{"compound": "α-cristobalite SiO2(101) surface with 4.9 single silanol groups per nm²", "system": "band of the Si-O stretch of OH bonded to Si (one mode per cell) at the reacting site after the step O-HfCl3* + MeOH → O-HfCl2(OMe)* + HCl (earlier: HfCl4 binds at O-H and loses Cl as HCl), cell covering 1.6 square nanometres", "method": "r2SCAN+rVV10", "remark": "not checked against measurements; the product may have lower forms", "I_IR per cell (E ⊥ surface) [km/mol]": 60}